First-principles data

We ran HSE on Au on Al's site in wurtzite AlN (P63mc) (charge -1, spin 1/2, about C3v symmetry, nucleus: Al with 4 N at 1.84 to 1.91 Å, 3.09 Å from the atom with the most spin, mean of 3 alike) (remark: the isotropic part lacks core polarization) and found that its principal ²⁷Al hyperfine value (smallest in size) is 1.28 MHz, its principal ²⁷Al hyperfine value (middle in size) is 1.86 MHz and its principal ²⁷Al hyperfine value (largest in size) is 3.93 MHz.